Calculated properties

- Ba6Tl5 (Immm): r2SCAN ħω_p 1.57 eV, r.m.s. Fermi speed 3.14 ×10⁵ m/s, product of electrical resistivity ρ and carrier mean free path λ 71.0 ×10⁻¹⁶ Ω m², minimum plasma frequency 1.19 eV, largest intraband plasma frequency 1.79 eV, best-axis ρλ 54.7 ×10⁻¹⁶ Ω m²
- Cu2LiGe (Fm-3m, no. 225): r2SCAN ħω_p 7.78 eV, r.m.s. Fermi speed 11.3 ×10⁵ m/s, product of electrical resistivity ρ and carrier mean free path λ 9.30 ×10⁻¹⁶ Ω m²
- Zn3AuAgCu (P21/m, no. 11): r2SCAN ħω_p 8.09 eV, r.m.s. Fermi speed 11.7 ×10⁵ m/s, product of electrical resistivity ρ and carrier mean free path λ 9.18 ×10⁻¹⁶ Ω m², minimum plasma frequency 7.71 eV, largest intraband plasma frequency 8.45 eV, best-axis ρλ 8.63 ×10⁻¹⁶ Ω m²
- Nb2TaB2 (P4/mbm, no. 127): r2SCAN ħω_p 4.56 eV, r.m.s. Fermi speed 6.18 ×10⁵ m/s, product of electrical resistivity ρ and carrier mean free path λ 15.3 ×10⁻¹⁶ Ω m², minimum plasma frequency 4.10 eV, largest intraband plasma frequency 5.36 eV, best-axis ρλ 11.5 ×10⁻¹⁶ Ω m²
- AgCu2Mg (Pmmn, no. 59): r2SCAN ħω_p 7.69 eV, r.m.s. Fermi speed 11.0 ×10⁵ m/s, product of electrical resistivity ρ and carrier mean free path λ 9.56 ×10⁻¹⁶ Ω m², minimum plasma frequency 7.12 eV, largest intraband plasma frequency 8.53 eV, best-axis ρλ 7.93 ×10⁻¹⁶ Ω m²
- Ta3As (I-4): r2SCAN ħω_p 1.81 eV, r.m.s. Fermi speed 2.12 ×10⁵ m/s, product of electrical resistivity ρ and carrier mean free path λ 34.9 ×10⁻¹⁶ Ω m², minimum plasma frequency 1.62 eV, largest intraband plasma frequency 2.15 eV, best-axis ρλ 28.3 ×10⁻¹⁶ Ω m²
- PtIr2La4 (I-42d, no. 122): r2SCAN ħω_p 1.43 eV, r.m.s. Fermi speed 4.10 ×10⁵ m/s, product of electrical resistivity ρ and carrier mean free path λ 108 ×10⁻¹⁶ Ω m², minimum plasma frequency 1.34 eV, largest intraband plasma frequency 1.48 eV, best-axis ρλ 103 ×10⁻¹⁶ Ω m²
- Al4Zn4Mg5 (I4/m, no. 87): r2SCAN ħω_p 6.61 eV, r.m.s. Fermi speed 9.19 ×10⁵ m/s, product of electrical resistivity ρ and carrier mean free path λ 11.0 ×10⁻¹⁶ Ω m², minimum plasma frequency 5.99 eV, largest intraband plasma frequency 7.72 eV, best-axis ρλ 8.75 ×10⁻¹⁶ Ω m²
- AlZnLaCa (F-43m, no. 216): r2SCAN ħω_p 3.54 eV, r.m.s. Fermi speed 5.51 ×10⁵ m/s, product of electrical resistivity ρ and carrier mean free path λ 23.0 ×10⁻¹⁶ Ω m²
- SnCoLa4 (C2/m, no. 12): r2SCAN ħω_p 1.77 eV, r.m.s. Fermi speed 2.31 ×10⁵ m/s, product of electrical resistivity ρ and carrier mean free path λ 38.9 ×10⁻¹⁶ Ω m², minimum plasma frequency 1.49 eV, largest intraband plasma frequency 2.13 eV, best-axis ρλ 27.2 ×10⁻¹⁶ Ω m²
- BaCo10As6 (Pnma): r2SCAN ħω_p 1.18 eV, r.m.s. Fermi speed 1.32 ×10⁵ m/s, product of electrical resistivity ρ and carrier mean free path λ 51.7 ×10⁻¹⁶ Ω m², minimum plasma frequency 0.75 eV, largest intraband plasma frequency 1.51 eV, best-axis ρλ 34.1 ×10⁻¹⁶ Ω m²
- RuBaSb2 (Cmcm, no. 63): r2SCAN+rVV10 ħω_p 3.63 eV, r.m.s. Fermi speed 4.85 ×10⁵ m/s, product of electrical resistivity ρ and carrier mean free path λ 19.0 ×10⁻¹⁶ Ω m², minimum plasma frequency 2.94 eV, largest intraband plasma frequency 4.20 eV, best-axis ρλ 15.3 ×10⁻¹⁶ Ω m²
- Mg2InGa (P4/mmm): r2SCAN ħω_p 9.36 eV, r.m.s. Fermi speed 14.0 ×10⁵ m/s, product of electrical resistivity ρ and carrier mean free path λ 8.19 ×10⁻¹⁶ Ω m², minimum plasma frequency 8.92 eV, largest intraband plasma frequency 9.57 eV, best-axis ρλ 7.93 ×10⁻¹⁶ Ω m²
- PtNi4La2Ge3 (P-4m2, no. 115): r2SCAN ħω_p 4.00 eV, r.m.s. Fermi speed 3.91 ×10⁵ m/s, product of electrical resistivity ρ and carrier mean free path λ 12.8 ×10⁻¹⁶ Ω m², minimum plasma frequency 2.17 eV, largest intraband plasma frequency 4.66 eV, best-axis ρλ 9.56 ×10⁻¹⁶ Ω m²
- Gd2AsCl2 (P-3m1, no. 164): r2SCAN+rVV10 ħω_p 3.18 eV, r.m.s. Fermi speed 5.78 ×10⁵ m/s, product of electrical resistivity ρ and carrier mean free path λ 28.4 ×10⁻¹⁶ Ω m², minimum plasma frequency 0.36 eV, largest intraband plasma frequency 3.89 eV, best-axis ρλ 19.0 ×10⁻¹⁶ Ω m²
- NiSc2Ge2 (C2/m, no. 12): r2SCAN ħω_p 2.74 eV, r.m.s. Fermi speed 3.17 ×10⁵ m/s, product of electrical resistivity ρ and carrier mean free path λ 22.8 ×10⁻¹⁶ Ω m², minimum plasma frequency 2.43 eV, largest intraband plasma frequency 2.95 eV, best-axis ρλ 19.1 ×10⁻¹⁶ Ω m²
- PtPdSr2N (P4/mmm, no. 123): r2SCAN ħω_p 3.98 eV, r.m.s. Fermi speed 6.95 ×10⁵ m/s, product of electrical resistivity ρ and carrier mean free path λ 22.3 ×10⁻¹⁶ Ω m², minimum plasma frequency 1.72 eV, largest intraband plasma frequency 6.46 eV, best-axis ρλ 8.80 ×10⁻¹⁶ Ω m²
- Nb3AsTe3 (P63/m): r2SCAN ħω_p 1.62 eV, r.m.s. Fermi speed 2.69 ×10⁵ m/s, product of electrical resistivity ρ and carrier mean free path λ 53.1 ×10⁻¹⁶ Ω m², minimum plasma frequency 1.24 eV, largest intraband plasma frequency 2.20 eV, best-axis ρλ 29.8 ×10⁻¹⁶ Ω m²
- SnHgSe (Cmme, no. 67): r2SCAN+rVV10 ħω_p 3.35 eV, r.m.s. Fermi speed 9.46 ×10⁵ m/s, product of electrical resistivity ρ and carrier mean free path λ 44.9 ×10⁻¹⁶ Ω m², minimum plasma frequency 2.90 eV, largest intraband plasma frequency 3.97 eV, best-axis ρλ 32.8 ×10⁻¹⁶ Ω m²
- Ru6Ta2B (Fm-3m, no. 225): r2SCAN ħω_p 4.68 eV, r.m.s. Fermi speed 4.30 ×10⁵ m/s, product of electrical resistivity ρ and carrier mean free path λ 10.7 ×10⁻¹⁶ Ω m²
- Pt4Ba3As4 (Immm, no. 71): r2SCAN ħω_p 3.27 eV, r.m.s. Fermi speed 5.29 ×10⁵ m/s, product of electrical resistivity ρ and carrier mean free path λ 27.2 ×10⁻¹⁶ Ω m², minimum plasma frequency 2.10 eV, largest intraband plasma frequency 4.18 eV, best-axis ρλ 18.9 ×10⁻¹⁶ Ω m²
- MnCu8Ga2 (C2/m): r2SCAN ħω_p 5.08 eV, r.m.s. Fermi speed 6.59 ×10⁵ m/s, product of electrical resistivity ρ and carrier mean free path λ 13.5 ×10⁻¹⁶ Ω m², minimum plasma frequency 4.22 eV, largest intraband plasma frequency 5.84 eV, best-axis ρλ 10.7 ×10⁻¹⁶ Ω m²
- Zn4HfY (Pmmm, no. 47): r2SCAN ħω_p 4.49 eV, r.m.s. Fermi speed 4.62 ×10⁵ m/s, product of electrical resistivity ρ and carrier mean free path λ 12.2 ×10⁻¹⁶ Ω m², minimum plasma frequency 3.87 eV, largest intraband plasma frequency 5.45 eV, best-axis ρλ 8.51 ×10⁻¹⁶ Ω m²
- Al2PtMg3Y3 (P-62m, no. 189): r2SCAN ħω_p 3.23 eV, r.m.s. Fermi speed 3.87 ×10⁵ m/s, product of electrical resistivity ρ and carrier mean free path λ 20.1 ×10⁻¹⁶ Ω m², minimum plasma frequency 2.55 eV, largest intraband plasma frequency 4.28 eV, best-axis ρλ 12.1 ×10⁻¹⁶ Ω m²